Co12Nb2P7 in P-6 by DFT-r2SCAN -> bulk modulus 241 GPa